## Cs₂KZrOF₅ (I4mm), neutral missing F atom (6-fold site), 30-atom supercell
r2SCAN meta-GGA results
average displacement of first-nearest-neighbor atoms away from the defect site: 0.056 angstrom
maximum host-atom displacement: 0.056 angstrom

## Ra₂IrNiO₆ (Fm-3m), neutral missing O atom, 30-atom supercell
r2SCAN meta-GGA results
average displacement of first-nearest-neighbor atoms away from the defect site: 0.083 angstrom
maximum host-atom displacement: 0.142 angstrom

## Sr₃Fe₂SnO₉ (P-3), neutral missing O atom (next to 2 Fe), 45-atom supercell
r2SCAN meta-GGA results
average displacement of first-nearest-neighbor atoms away from the defect site: 0.096 angstrom
maximum host-atom displacement: 0.412 angstrom

## Ba₂SrMg (P4mm), neutral missing Ba atom (13-fold site), 32-atom supercell
r2SCAN meta-GGA results
average displacement of first-nearest-neighbor atoms away from the defect site: -0.031 angstrom
maximum host-atom displacement: 0.135 angstrom

## Hf₂Ta₂C₃N (Pmmm), neutral missing C atom (next to 4 Hf and 2 Ta), 32-atom supercell
r2SCAN meta-GGA results
average displacement of first-nearest-neighbor atoms away from the defect site: 0.069 angstrom
maximum host-atom displacement: 0.132 angstrom

## Cs₂PtCl₂Br₂ (Pmm2), neutral antisite Pt on the Br sublattice, 28-atom supercell
HSE06 hybrid DFT results
average displacement of first-nearest-neighbor atoms away from the defect site: -0.058 angstrom
maximum host-atom displacement: 0.081 angstrom

## La2Cu3MnGe4 (P-4m2), neutral Mn-on-Ge antisite (site 1 of 3), 30-atom cell
r2SCAN meta-GGA results
average displacement of first-nearest-neighbor atoms away from the defect site: 0.062 angstrom
maximum host-atom displacement: 0.137 angstrom

## AlVO4 (Pnc2), neutral V vacancy, 24-atom cell
HSE06 hybrid DFT results
average displacement of first-nearest-neighbor atoms away from the defect site: 0.132 angstrom
maximum host-atom displacement: 0.171 angstrom